Computed values

- Al3As2Sb (space group No. 156): DFT (PBEsol) single-crystal elastic constant C13 32.82 GPa, single-crystal elastic constant C33 134.1 GPa, single-crystal elastic constant C44 26.87 GPa, Hill-averaged Poisson ratio 0.277, calculated Vickers hardness (empirical relation) 5.076 GPa, longitudinal wave velocity of the polycrystalline aggregate 5.284 km s⁻¹
- GeN8Si4Sn (space group No. 160): GFN1-xTB (tight binding) single-crystal elastic constant C13 106.0 GPa, single-crystal elastic constant C33 449.6 GPa, single-crystal elastic constant C44 160.5 GPa